A surface Mo atom (bonded to 10 Mo, and to Cl of the adsorbate; level with the adsorbate-free surface's top heavy atom; one of 6 alike) beside the adsorbed product of the step MoCl5 → MoCl4* + Cl* on bare Mo(110) (coverage 0.89 per nm²) was studied in r2SCAN+rVV10 (remark: the product may have lower forms), where its minimum Mo–Mo bond length equals 2.62 Å, its Mo-Mo bond length (max) equals 3.16 Å and its interatomic distance of the Mo-Cl bond (substrate to adsorbate) equals 2.76 Å.